Computed values

Q: What does PBEsol give for monoclinic BaAgCrTe3(001) (P21/m) (9.5 Å slab)?
A: The ⟨dNN⟩ is 2.838 Å, the film thickness (nucleus to nucleus) is 7.385 Å and the minimum interatomic distance is 2.678 Å.